{"compound": "GeSe", "space_group": "Cmcm", "system": "orbitals: Ge Se", "method": "r²SCAN+D4", "Ge s-orbital weight at EF in the free-standing layer [%]": 21, "Ge p-orbital character of the states at EF in the freestanding monolayer [%]": 24, "Se s-orbital weight at EF in the free-standing layer [%]": 0.00, "Se p-orbital character of the states at EF in the freestanding monolayer [%]": 53}